formula & system & theory & remark & result \\
\hline
bare W(110) & WF6 adsorbed on a full inhibitor layer of acetylacetone (enol) (bound by Hacac → C5H7O2* + ½ H2; 2.7 per nm²), less one molecule per cell,, 1.48 nm² cell, gas at 10 Pa & transition-state theory on r2SCAN+rVV10 & not checked against measurements; with estimated vibrations & log10(equilibrium coverage) of the molecularly adsorbed species at 400 °C, as a fraction of sites and with reactions neglected 0.0 \\
Ru (0001), bare & H2 adsorbed on a full inhibitor layer of N,N-dimethylaniline (bound by PhNMe2 → C8H10N* + ½ H2; 1.9 per nm²), 1.57 nm² supercell, gas pressure 10 Pa & transition-state theory on rev-vdW-DF2//r2SCAN+rVV10 & r2SCAN+rVV10 missed its lab check on layers' densities and losses & log10(equilibrium coverage) of the molecularly adsorbed species at 250 °C, as a fraction of sites and with reactions neglected -8.7 \\
a-HfO$_2$ with an OH site density of 6.7 sites/nm² & H2O adsorbed on a full inhibitor layer of trimethoxy(phenyl)silane (bound by SiPh(OMe)3 + H* → SiC8H11O2* + CH4O; 2.5 per nm²), 1.19 nm² supercell, gas pressure 10 Pa & transition-state theory on r2SCAN+rVV10 & this method missed its lab check on layers' densities and losses; one patch of a glass that a learned potential made & log10(equilibrium coverage) of the molecularly adsorbed species at 250 °C, as a fraction of sites and with reactions neglected -5.1 \\
amorphous SiO$_2$ after drying, with exposed, strained Si and a free OH coverage of 1.4 per nm² & tetrakis(dimethylamido)hafnium adsorbed on a full inhibitor layer of aniline (bound by aniline → C6H6N* + H*; 1.4 per nm²), 1.45 nm² supercell, gas pressure 10 Pa & transition-state theory on rev-vdW-DF2//r2SCAN+rVV10 & not checked against measurements; one patch of a glass that a learned potential made; the slab has a lower form; with estimated vibrations & log10(equilibrium coverage) of the molecularly adsorbed species at 250 °C, as a fraction of sites and with reactions neglected -3.7 \\
TiN(100) (clean surface) & Mo(CO)6 adsorbed on a full inhibitor layer of benzotriazole (bound by benzotriazole → C6H4N3* + ½ H2; 5.0 per nm²), less one molecule per cell,, 1.78 nm² supercell, gas pressure 10 Pa & transition-state theory on r2SCAN+rVV10 & not checked against measurements; with estimated vibrations & log10(equilibrium coverage) of the molecularly adsorbed species at 250 °C, as a fraction of sites and with reactions neglected -9.6 \\
bare Cu(111) & HfCl4 adsorbed on a full inhibitor layer of p-toluidine (bound by toluidine → C7H8N* + ½ H2; 4.0 per nm²), 1.48 nm² cell, gas at 10 Pa & transition-state theory on optB88-vdW//r2SCAN+rVV10 & not checked against measurements; with estimated vibrations & log10(equilibrium coverage) of the molecularly adsorbed species at 250 °C, as a fraction of sites and with reactions neglected -8.9 \\